PdSn (space group P6₃/mmc, no. 194) / r2SCAN+rVV10 / density of states within about 0.2 eV of the Fermi level 0.437 states/eV per atom / mean Fermi velocity 8.705 10⁵ m/s